Calculated properties

Formula  Space group  Method  Bulk modulus [GPa]
Y2ZrAg  P4/mmm  r2SCAN  64